DFT results

tetragonal AlInAs2 (112) [zincblende (110)] with a chalcopyrite CuAlTe2 (110) overlayer, lattice match 2
functional: r2SCAN+rVV10
remark: not checked against measurements
valence offset (film less substrate): 0.45 eV
conduction offset (film less substrate): 0.89 eV

P-3m1 Pr2O2S(0001) on Fd-3m Ge(111)
functional: r2SCAN+rVV10 with HSE06 band edges
remark: 4f levels left out
valence offset (film less substrate): -1.00 eV
conduction offset (film less substrate): 2.20 eV

hexagonal CdSe (10-10) with a cubic Na2Se (111) overlayer
functional: r2SCAN+rVV10 with HSE06 band edges
valence offset (film less substrate): -0.51 eV
conduction offset (film less substrate): 0.98 eV

tetragonal MgF2 (100) with a cubic CaS (100) overlayer
functional: r2SCAN+rVV10 with HSE06 band edges
valence offset (film less substrate): 5.23 eV
conduction offset (film less substrate): -1.01 eV

tetragonal ZnSiAs2 (100) with a cubic CuBr (100) overlayer, lattice match 3
functional: DFT-HSE06
remark: not checked against measurements
valence offset (film less substrate): 0.28 eV
conduction offset (film less substrate): 0.77 eV

Pnma LaGaO3(001) on P-4m2 CdZnTe2(100) [zincblende (110)]
functional: r2SCAN+rVV10 with HSE06 band edges
valence offset (film less substrate): -2.78 eV
conduction offset (film less substrate): 1.19 eV

cubic GaSb (110) with a cubic CuI (110) overlayer
functional: r2SCAN+rVV10 with HSE06 band edges
remark: not checked against measurements
valence offset (film less substrate): -0.86 eV
conduction offset (film less substrate): 1.08 eV

rhombohedral TlSbTe2 (0001) with a trigonal Ag2BaS2 (0001) overlayer
functional: r2SCAN+rVV10 with HSE06 band edges
valence offset (film less substrate): -1.22 eV

SiO2 (100) [P4_12_12] with a CaFe2O4-type SrY2O4 (001) overlayer
functional: r2SCAN+rVV10 with HSE06 band edges
valence offset (film less substrate): 1.12 eV
conduction offset (film less substrate): -1.13 eV

trigonal Pr2O2Se (01-11) with a tetragonal LaCuOS (001) overlayer
functional: r2SCAN+rVV10 with HSE06 band edges
remark: 4f levels left out
valence offset (film less substrate): 0.78 eV
conduction offset (film less substrate): 0.63 eV

tetragonal AlInP2 (112) [zincblende (110)] with a hexagonal ZnO (11-20) overlayer
functional: r2SCAN+rVV10 with HSE06 band edges
valence offset (film less substrate): -1.31 eV
conduction offset (film less substrate): -0.97 eV

monoclinic SrNb2O6 (101) with an orthorhombic PtF4 (110) overlayer
functional: r2SCAN+rVV10 with HSE06 band edges
valence offset (film less substrate): -0.56 eV
conduction offset (film less substrate): -1.77 eV

cubic BaF2 (110) with a rhombohedral CdCN2 (01-12) overlayer
functional: r2SCAN+rVV10 with HSE06 band edges
valence offset (film less substrate): 3.42 eV
conduction offset (film less substrate): -1.82 eV

orthorhombic Ba2ZnAs2 (010) with a zircon-type CaCrO4 (100) overlayer
functional: r2SCAN+rVV10 with HSE06 band edges
valence offset (film less substrate): -3.25 eV
conduction offset (film less substrate): -0.81 eV

cubic CuCl (110) with a cubic AlP (110) overlayer
functional: r2SCAN+rVV10
remark: this method missed its lab check
valence offset (film less substrate): -0.57 eV
conduction offset (film less substrate): 0.42 eV

hexagonal LaSeF (10-10) with a cubic MgAl2O4 (100) overlayer
functional: r2SCAN+rVV10 with HSE06 band edges
valence offset (film less substrate): -2.60 eV
conduction offset (film less substrate): 2.22 eV